Simulation summary

Crystal  Symmetry  System  Theory  Least direct gap by G0W0 from r2SCAN [eV]  Excess of the least direct gap over the band gap by G0W0 from r2SCAN [eV]
GaSr3N3  P63/m, hexagonal  start: r²SCAN  G0W0 from r2SCAN  1.53  0.10
tetragonal WBaO4  -  start: r²SCAN  G0W0 from r2SCAN  7.42  0.06
AuN5O14  P21/c, monoclinic  start: r²SCAN  G0W0 from r2SCAN  5.28  0.02
Ti7SnO16  P1  start: r²SCAN  G0W0 from r2SCAN  4.21  0.00